orthorhombic Nb2CN (space group Imma)
functional: DFT-PBE
formation energy per atom: -0.83 eV per atom

RuNiCu2 (space group Cm)
functional: DFT (LDA)
remark: doubtful: it includes the strain energy of another functional's geometry
formation energy per atom: 0.24 eV per atom

cubic WO3 (space group Im-3)
functional: LAK
remark: doubtful: it includes the strain energy of another functional's geometry
formation energy per atom: -2.33 eV per atom
observed: WO3 (P21/c): formation enthalpy = -200.84 kcal/mol (298 K, yellow form)

Co2N3 (space group P-3m1)
functional: PET-OMat-S (machine-learned potential)
formation energy per atom: 0.44 eV per atom

trigonal ScYAlN3 (space group P3m1)
functional: PET-MAD-S 1.6 (machine-learned potential)
formation energy per atom: -1.74 eV per atom

rhombohedral ordered In0.5Ga0.5Se (space group R3m)
functional: PBE+D3(BJ)
formation energy per atom: -0.49 eV per atom

trigonal ordered Ga0.75Al0.25P0.125As0.875 (space group P3m1)
functional: DFT-r2SCAN
remark: doubtful: it includes the strain energy of another functional's geometry
formation energy per atom: -0.49 eV per atom

hexagonal YScH6O6 (space group P-6)
functional: DFT-PBEsol
formation energy per atom: -1.98 eV per atom

trigonal Cd2SbBr (space group P3m1)
functional: DFT-PBEsol
formation energy per atom: -0.25 eV per atom

tetragonal MgSnS2 (space group P4/mmm)
functional: DFT-PBEsol
formation energy per atom: -0.95 eV per atom

tetragonal AgBS2 (space group I-42d)
functional: PBE+D3(BJ)
remark: doubtful: it includes the strain energy of another functional's geometry
formation energy per atom: -0.33 eV per atom

NbSi4C3Ge2 (space group P3m1)
functional: DFT (LDA)
remark: doubtful: it includes the strain energy of another functional's geometry
formation energy per atom: 0.14 eV per atom

monoclinic ordered Mg0.5Zn0.5O (space group Cm), 54% unlike-species pairs, Cm ordering
functional: MACE-MPA-0+D3(BJ) (machine-learned potential)
formation energy per atom: -2.21 eV per atom

zinc-blende SiGe (space group F-43m)
functional: DFT-PBEsol
formation energy per atom: 0.03 eV per atom

monoclinic Al3As2PO12 (space group C2)
functional: PW91
remark: doubtful: it includes the strain energy of another functional's geometry
formation energy per atom: -2.18 eV per atom

InGa6AlN8 (space group P-42m)
functional: DFT (LDA)
remark: doubtful: it includes the strain energy of another functional's geometry
formation energy per atom: -0.74 eV per atom

orthorhombic Sr2AlMnO5F (space group Pmmm)
functional: DFT-PBE
remark: not the ground state; doubtful: it includes the strain energy of another functional's geometry
formation energy per atom: -2.68 eV per atom

monoclinic ordered In0.5Ga0.25Al0.25N (space group Cm)
functional: DFT-PBE
formation energy per atom: -0.29 eV per atom

Pb7GeO8 (space group Cm)
functional: DFT-r2SCAN
remark: doubtful: it includes the strain energy of another functional's geometry
formation energy per atom: -1.21 eV per atom

monoclinic FeNi3B4 (space group Cm)
functional: DFT-PBE
remark: doubtful: it includes the strain energy of another functional's geometry
formation energy per atom: -0.26 eV per atom

monoclinic Sn3S4Se2 (space group C2/m), 39% unlike-species pairs, C2/m ordering
functional: SevenNet-0 (machine-learned potential)
remark: doubtful: it includes the strain energy of another functional's geometry
formation energy per atom: -0.35 eV per atom

rhombohedral ordered In0.75Al0.25P0.5Sb0.5 (space group R3m)
functional: SevenNet-l3i5 (machine-learned potential)
formation energy per atom: -0.15 eV per atom

rhombohedral AgIn (space group R-3m)
functional: DFT-PBEsol
formation energy per atom: 0.01 eV per atom

monoclinic K2PbSnO3 (space group C2)
functional: DFT-PBEsol
formation energy per atom: -1.41 eV per atom

trigonal ordered W0.5Mo0.5Se0.5Te1.5 (space group P3m1)
functional: DFT-PBE
remark: doubtful: it includes the strain energy of another functional's geometry
formation energy per atom: -0.23 eV per atom

KGaF4 (space group I-4m2)
functional: revPBE
formation energy per atom: -2.55 eV per atom

rhombohedral ordered Cd0.5Zn0.5SnO3 (space group R3), 54% unlike-species pairs, R3 ordering
functional: DFT-PBE
remark: doubtful: it includes the strain energy of another functional's geometry
formation energy per atom: -1.29 eV per atom

monoclinic ordered SnS0.25Se1.5Te0.25 (space group Pm)
functional: DFT (LDA)
remark: doubtful: it includes the strain energy of another functional's geometry
formation energy per atom: -0.30 eV per atom

trigonal Nb5MoC3As3 (space group P3m1)
functional: DFT-PBE
formation energy per atom: -0.41 eV per atom

CdIn2SiO6 (space group P-6m2)
functional: DFT-PBEsol
formation energy per atom: -1.57 eV per atom

Cu2GaInSe4 (space group I-4)
functional: DFT-PBEsol
formation energy per atom: -0.43 eV per atom

tetragonal Rb2PbCdCl6 (space group P4/mmm)
functional: PW91
remark: doubtful: it includes the strain energy of another functional's geometry
formation energy per atom: -1.51 eV per atom